First-principles data

Formula  Symmetry  Case  Method  Remark  Result  measured
gaseous RuCp(allyl)  -  name: (allyl)(cyclopentadienyl)ruthenium  ωB97M-V//ωB97X-D3(BJ)  not checked against measurements  vertical ionization energy 6.96 eV; adiabatic ionization energy 6.71 eV; vertical electron affinity 0.21 eV; adiabatic electron affinity 0.64 eV; anion vertical detachment energy 0.98 eV  -
bare Mo(110)  -  reaction Ru(EtCp)2 → C14H17Ru* + H* (by C-H scission; Ru(EtCp)2 = bis(ethylcyclopentadienyl)ruthenium) at a full inhibitor layer of butanal (bound by butanal → C4H7O* + ½ H2; 5.9 per nm²), 1.54 nm² cell, gas at 10 Pa  transition-state theory on r2SCAN+rVV10  not checked against measurements; a higher saddle may lie on the way; assumes that the H is carried off; the inhibitors move aside, over an unknown barrier; with estimated vibrations  log10 of the net rate per site in s⁻¹, ignoring competing reactions (150 °C) -25.8; log10 of the net rate per site in s⁻¹, ignoring competing reactions (250 °C) -21.2; log10 of the net rate per site in s⁻¹, ignoring competing reactions (350 °C) -18.0  -
isolated neutral Ti–Kr diatomic system  -  lowest electronic state found, relative to the separate atoms  scalar-relativistic PBE0  not checked against measurements  interaction energy (0.25 Å apart) 8470.7 eV; interaction energy (0.3 Å apart) 5547.3 eV; interaction energy (0.35 Å apart) 3855.8 eV; interaction energy (0.4 Å apart) 2666.0 eV; interaction energy (0.45 Å apart) 1873.1 eV; interaction energy (0.5 Å apart) 1359.3 eV  -
free-standing ZrO2 slab (parent phase: polar orthorhombic Pca21, orientation: (001), cation layers: 2)  -  polar axis c, with 2 H2O taken up on each face and 1 × (H⁺ taken off on the positive face and H⁺ added on the negative face) per 27 Å² cell  r2SCAN on r2SCAN+rVV10 geometries  not checked against measurements  surface energy (mean of both faces, relative to the crystal and free H2O at 0 K) -0.2 J/m2; energy relative to the bulk monoclinic (P21/c) phase and free H2O at 0 K -127.5 meV per cation; energy of the crystal that it was cut from relative to the bulk monoclinic (P21/c) phase 50.0 meV per cation  -
oxygen vacancy in low-density amorphous InGaZnO4 (4.75 g/cm³)  -  mean over 4 sites with 3 In around the O site  DFT-HSE06  a learned potential made the glass; not checked against measurements; the RPA puts such levels lower in energy  transition level below conduction band (+2/0, after any downhill hop at each charge) 0.35 eV; transition level below conduction band (+2/0, with both charges kept at one site) 0.61 eV  -
gas-phase dissociative ionization e⁻ + Mg(NH2)(OtBu) → Mg(OtBu)⁺ (rearranged) + NH2 + 2 e⁻  -  -  ωB97M-V//ωB97X-D3(BJ)  not checked against measurements  thermochemical threshold energy at 0 K 10.61 eV  -
amorphous InZnO_x (In/Zn = 2/1)  -  O atom (bonded to 1 In and 3 Zn; 3.73 Å from the defect) at interstitial H (charge -1; as a hydroxyl; nearest metals Zn at 2.3 Å, Zn at 2.5 Å, In at 2.7 Å, In at 2.9 Å and In at 2.9 Å)  DFT-r2SCAN  not checked against measurements; a learned potential made the glass; it may ionize in a larger cell; metals trap two of the electrons, and in HSE06 such forms are almost never as stable as charge +1; includes a lasting rearrangement of the glass; without the cell's charged background, about 0.2 eV higher per unit of positive charge; with the core hole its sign may differ  initial-state O 1s binding-energy shift (relative to its element's mean in the defect-free film) 0.02 eV; initial-state O 1s binding-energy shift (relative to the same atom without the defect) 0.25 eV  -
Ru  P6_3/mmc  (2-1-10)-oriented surface, unreconstructed, terrace ending in a close pair of planes, vicinal to (10-10), lowest-energy edge termination in PBEsol, whose least coordinated atom is Ru with 7 neighbours  DFT-PBEsol  not checked against measurements  work function 4.5 eV  Ru (hexagonal close packed, P63/mmc): work function = 4.71 eV
S at the Σ7 (321)[-111] symmetric tilt grain boundary in fcc Ir  -  substituting for Ir 1.8 Å from the boundary plane, one solute atom per 0.83 nm²  DFT-r2SCAN  this method missed its lab check  segregation energy from a substitutional site in bulk Ir (negative if bound) -0.76 eV  -
dried a-SiO2 with strained, exposed Si atoms and 1.4 free OH groups per nm²  -  N atom (bonded to H and 2 C) of intact adsorbed imidazole, coverage 0.69 per nm²  r2SCAN ΔSCF on r2SCAN+rVV10 geometries  its lab check passed, but had no case like this; one small patch, and a learned potential made the glass; the surface is metastable, as it has a lower form  core-level N 1s binding energy (from the vacuum level of the adsorbate-free surface, calibrated to one measured line) 408.54 eV  -
PtSi  Pnma  (010)-oriented surface, axes: 5.7 × 3.6 × 6.0 Å  optB88-vdW//rev-vdW-DF2  not checked against measurements  work function 5.1 eV  PtSi (Pnma): work function = 4.97 eV
zircon (ZrSiO4)  -  Zr vacancy (V_{Zr}), charge -3, spin 1/2, about Cs symmetry, nucleus: O with 1 Si at 1.63 Å and 2 Zr at 2.13 to 2.32 Å, 2.86 Å from the atom with the most spin, mean of 2 alike  PBEsol on HSE06 geometries  this charge is never the stable one; the state is in doubt; the sign means little, as η is near 1  quadrupole coupling eQVzz/h of ¹⁷O 2.52 MHz  -
*AlBrI3 → *AlBrI2 + *I on Al3Ti(110) (Al-terminated)  -  -  optB88-vdW//rev-vdW-DF2  this method puts whole depositions too far uphill  reaction energy (each species adsorbed separately) -0.87 eV  -
amorphous GaZnO_x (Ga/Zn = 5/1)  -  Ga atom (bonded to 5 O; 2.59 Å from the defect) at an O vacancy holding two H (charge +2; as one H on metal and a hydroxyl; the missing O was bonded to 2 Ga and 2 Zn; nearest metals Ga at 1.8 Å, Zn at 2.2 Å, Ga at 2.3 Å, Zn at 2.5 Å and Ga at 3.2 Å)  LAK on r2SCAN geometries  such values missed their lab check; a learned potential made the glass  quadrupole coupling C_Q of ⁷¹Ga 8.4 MHz  -
CH2CHCC adsorbate on Cu(111)  -  -  optB88-vdW//rev-vdW-DF2  the same calculation in rev-vdW-DF2 missed its lab check  formation energy (against CH4(g) and H2(g)) 5.98 eV  -
bare TiN(100)  -  RuO4 adsorbed on a full inhibitor layer of butanal (bound by butanal → C4H7O* + ½ H2; 5.6 per nm²), 1.78 nm² cell  optB88-vdW//r2SCAN+rVV10  not checked against measurements; the adsorbed precursor is ionized, so this holds only at about one per cell  molecular adsorption energy (negative if bound) -1.11 eV  -